DFT results

1. (001)-oriented Mo8Nb3W surface (Immm), 14.2 Å film: HSEsol mean density of states in a window of roughly ±0.2 eV centred on EF 0.522 states/eV per atom
2. TeTi3, (111) thin film, about 7 Å thick, with Sn for the outermost Ti: GGA-PBEsol mean density of states in a window of roughly ±0.2 eV centred on EF 0.828 states/eV per atom
3. Mn3N2, (101) thin film, about 11 Å thick: GGA-PBEsol (remark: not the ground state; doubtful) mean density of states in a window of roughly ±0.2 eV centred on EF 0.838 states/eV per atom, spin polarization near the Fermi level 11.87 %, largest atomic spin magnetic moment 2.172 μB
4. AgIrMoW, (001) thin film, about 10 Å thick (on the ordered crystal's own axes), with Ru for the outermost Mo: GGA-PBEsol mean density of states in a window of roughly ±0.2 eV centred on EF 1.150 states/eV per atom
5. RhPd4Zn5 (P4/mmm), (101) surface, 11.9 Å film: LDA mean density of states in a window of roughly ±0.2 eV centred on EF 0.341 states/eV per atom
6. Ni2CuAl2 (P3m1): r2SCAN+rVV10 mean density of states in a window of roughly ±0.2 eV centred on EF 0.498 states/eV per atom
7. Y2Pt6Si (C2/m), (100) surface, 9.3 Å film: vdW-DF3-opt1 mean density of states in a window of roughly ±0.2 eV centred on EF 0.504 states/eV per atom
8. (100)-oriented Mg2Rh2Si surface (P4/mbm), 6.1 Å film: r2SCAN+SOC mean density of states in a window of roughly ±0.2 eV centred on EF 0.620 states/eV per atom
9. (100)-oriented Co3Fe2Ni4 surface (C2/m), 10.0 Å film: HSE mean density of states in a window of roughly ±0.2 eV centred on EF 0.205 states/eV per atom, spin polarization near the Fermi level 10.61 %, largest atomic spin magnetic moment 3.341 μB
10. (010)-oriented BS2Se3Y6 surface (C2/m), 17.6 Å film: rev-vdW-DF2 mean density of states in a window of roughly ±0.2 eV centred on EF 0.444 states/eV per atom
11. ScPt5Zn4 (P4/mmm), (110) surface, 8.2 Å film: GGA-PBEsol (remark: doubtful) mean density of states in a window of roughly ±0.2 eV centred on EF 0.488 states/eV per atom
12. YZrBi (I4/mmm), (100) surface, 4.3 Å film: HSE mean density of states in a window of roughly ±0.2 eV centred on EF 1.024 states/eV per atom
13. (010)-oriented Al2As3B3Sb2 surface (Imm2), 7.5 Å film: r2SCAN+D3(BJ) (remark: doubtful: the cells may differ in a second way, such as a distortion that only some of them made, so their differences needn't come from the stated change) mean density of states in a window of roughly ±0.2 eV centred on EF 0.177 states/eV per atom
14. (100)-oriented Au3Si2Sr surface (C2/m), 21.9 Å film: rev-vdW-DF2 mean density of states in a window of roughly ±0.2 eV centred on EF 0.329 states/eV per atom
15. Li, (0001) thin film, about 15 Å thick, with Ag for the outermost Li: GGA-PBEsol mean density of states in a window of roughly ±0.2 eV centred on EF 0.380 states/eV per atom
16. BaP2Pd2Sr (P-3m1): HISS mean density of states in a window of roughly ±0.2 eV centred on EF 0.227 states/eV per atom